monoclinic Al5Co2Rh2Ru [Cm, #8], (010) slab, 6.2 Å film by HSE → electronic density of states near the Fermi level (within about 0.2 eV) 0.304 states/eV per atom
monoclinic Al2GaAs3 [Pm, #6], neutral aluminum on the arsenic site (Al_As) (site 6 of 6), 24-atom cell, from the pure elements by optB88-vdW (remark: doubtful: it includes the strain energy of another functional's geometry) → ΔE_f 2.85 eV
B-tantala, (001) slab, 5.4 Å film by HSE → IP 8.53 eV
monoclinic U2CaSrO8 [P2/m, #10] by r²SCAN → ⟨ε_∞⟩ 5.651, polarization-averaged long-wavelength refractive index 2.377